With HSE06 + one-dimensional multiphonon theory, we obtain for a Si dopant on a N site in wurtzite gallium nitride (space group No. 186) (net spin 1 μB at charge +4 and 0 μB at charge +3, in a metastable form at charge +4) (remark: it has rearranged away from the named sites; one charge is never the lowest (negative U); the same atoms are lower as another defect; an unsure charge correction; the repulsion is overstated; such values missed their lab check badly, and real capture can be far faster) a σp (direct multiphonon, 300 K, q = +3) of 8.8e-21 cm², a σp (direct multiphonon, 150 K, q = +3) of 1.8e-22 cm², a σp (direct multiphonon, 450 K, q = +3) of 5.1e-20 cm², a direct multiphonon rate coefficient for hole capture at T = 300 K into the defect with initial charge q = +3 of 8.9e-14 cm³/s and an apparent activation energy Eσ for hole capture at charge +3, from the cross-section near 300 K of 0.12 eV.
With PBEsol on r2SCAN+rVV10 geometries, we obtain for Sr dopant on the Al sublattice at the (11-20)-plane 180° domain wall in wurtzite AlN (the armchair inversion boundary, charge -1, one defect per 107 Å² of wall, wall moving held flat) (remark: not checked against measurements) an energy barrier for moving the defect-free domain wall over the same wall area of 1.873 eV.
Calculations on MoOF4 adsorbed on amorphous WO3 with 4.1 OH per nm² (a model of tungsten's native oxide) (1.46 nm² cell, gas at 10 Pa) with transition-state theory on optB88-vdW//r2SCAN+rVV10 (remark: not checked against measurements; one patch of a glass that a learned potential made) yield a log10(θ) at adsorption-desorption equilibrium for the intact molecule, 250 °C, reactions ignored of -4.5.
With r2SCAN on r2SCAN+rVV10 geometries, we obtain for the reaction Si-O + H2O → Si-OH + H-O of one molecule with one Si-O bond in organosilicate glass (SiCOH) with one methyl group to each Si (modelled as Si22C22O33H66) (at one 1.62 Å bond picked as typical, with the attacked Si bonded to 3 O and 1 C, and the leaving O to 2 Si at an angle of 168° to the bond) (remark: not checked against measurements; the glass is a bond-switching model) an energy of the pre-reaction complex relative to the gas-phase molecule and the bare glass of -0.10 eV.
Calculations on an O atom (bonded to 2 In and 1 Ga; 2.29 Å from the defect) at interstitial H (charge +1; as a hydroxyl; nearest metals Zn at 2.2 Å, Zn at 2.4 Å, In at 2.5 Å, Ga at 2.7 Å and Ga at 2.8 Å) in amorphous InGaZnO4 with DFT (r2SCAN) (remark: such values missed their lab check; a learned potential made the glass) yield a ¹⁷O NMR quadrupolar coupling parameter C_Q of 5.94 MHz and an asymmetry parameter of the nuclear quadrupole interaction of 0.66.
With vdW-DF2, we obtain for F2 adsorbed on TiN(111) terminated by a NH monolayer that continues the N sublattice (coverage 1.08 per nm², reacted: split into 2 × F (on Ti), 1 F-F bond opened) (remark: an idealized termination) a shortest F_ads–Ti_surf bond distance of 1.88 Å.
With r2SCAN-D4//ωB97X-D3(BJ), we obtain for the gas-phase dissociative electron attachment e⁻ + Si(O)HMe → Si(O)H + CH3⁻ (remark: not checked against measurements) a thermochemical threshold at 0 K of 3.44 eV.
Calculations on the gas-phase reaction Co(tBu-dad)2 → Co(tBu-dad) + tBu-dad (tBu-dad: 1,4-di-tert-butyl-1,4-diazabutadiene) with ωB97M-V//PBE0-D3(BJ) (remark: not checked against measurements; spin-contaminated; a ground state's spin is unsure) yield a ΔH_diss(298 K) of the bond of 326.9 kJ/mol, a reaction Gibbs energy, ΔrG, at T = 298 K and p = 1 bar of 261 kJ/mol, a reaction Gibbs energy, ΔrG, at T = 500 K and p = 1 bar of 215 kJ/mol and a reaction Gibbs energy, ΔrG, at T = 700 K and p = 1 bar of 169 kJ/mol.
With HSE06-D3//r2SCAN+rVV10, we obtain for HCOOH adsorbed on the hydroxylated (-111) surface of monoclinic HfO2 carrying 2.3 terminal OH, 2.3 bridging OH and 2.3 H2O per nm² (coverage 0.76 per nm², reacted: split into CHO2 (on Hf) and H (on O), 1 O-H bond opened) (remark: not checked against measurements; other products may be lower) an adsorption energy with surface reaction, referenced to the gas-phase molecule (exothermic negative) of -1.72 eV.
With optB88-vdW//rev-vdW-DF2, we obtain for breakdown of SiH3CH3 already adsorbed on Co/Si-terminated CoSi(100) into CH3* and SiH3* (remark: not checked against measurements) a surface reaction energy ΔE, each adsorbate in its own cell of 0.02 eV.
With HSE06 on r2SCAN+rVV10 geometries, we obtain for antipolar orthorhombic Pbca Hf0.5Zr0.5O2 with cation fractions of 12.5% yttrium and 12.5% tantalum (stress-free, one quasi-random Hf12Zr12Y4Ta4O64 cell) (remark: not checked against measurements) a ΔE relative to the polar Pca2_1 phase of -7.7 meV per formula unit.
With LAK on r2SCAN geometries, we obtain for an O atom (bonded to 2 In and 1 Zn; to 3 In and 1 Zn without the defect; 1.63 Å from the defect) at interstitial H (charge +1; as a hydroxyl; nearest metals Zn at 2.3 Å, In at 2.6 Å, In at 2.7 Å, In at 2.8 Å and In at 2.9 Å) in amorphous In-Ga-Zn oxide (In:Ga:Zn = 5:1:3) (remark: such values missed their lab check; a learned potential made the glass; the sign means little, as η is near 1) a ¹⁷O NMR quadrupolar coupling parameter C_Q of 2.93 MHz.
Calculations on Mg at the Σ5 (210)[001] symmetric tilt grain boundary in fcc Rh (substituting for Rh, 6.19 solute atoms per nm²) with r2SCAN + Landauer transport (remark: this method missed its lab check on pure metals' clean boundaries; may not be converged) yield a solute-induced increase in specific grain boundary resistance of 0.284 fΩ m², an ASR (area-specific resistance) of 0.593 fΩ m², a mean electron reflection probability of 58.3 % and an area-normalized Landauer conductance of 0.9830 ×10¹⁵ S/m².
With transition-state theory on r2SCAN+rVV10, we obtain for the reaction [C6H6N]* + MoO2Cl2 → Cl* + [C6H6N]MoO2Cl at a full inhibitor layer of aniline (bound by aniline + OH* → C6H6N* + H2O; 2.7 per nm²), less one molecule per cell, on a-TiO2 with a surface OH coverage of 4.1 per nm² (1.46 nm² cell, gas at 10 Pa) (remark: not checked against measurements; one patch of a glass that a learned potential made; the separated products may be too high; with estimated vibrations) an Arrhenius desorption energy E_des of the gaseous product, T = 400 °C of 1.00 eV, a log10 of the prefactor of desorption of the gaseous product in s⁻¹ at 400 °C of 18.9 and a lg(k_des/s⁻¹) for gaseous product desorption, T = 400 °C of 11.4.
With r2SCAN-D4//ωB97X-D3(BJ), we obtain for the gas-phase dissociative electron attachment e⁻ + SiH3(CH2Ph) → SiH3⁻ + CH2Ph (remark: not checked against measurements) a thermochemical threshold at 0 K of 1.57 eV.
Calculations on gaseous BOI (name: iodooxoboron) with ωB97X-D3(BJ) yield an ω_1 (harmonic, 4 modes in ascending order) of 356 cm^-1, an ω_2 (harmonic, 4 modes in ascending order) of 358 cm^-1, an ω_3 (harmonic, 4 modes in ascending order) of 475 cm^-1 and an ω_4 (harmonic, 4 modes in ascending order) of 2014 cm^-1.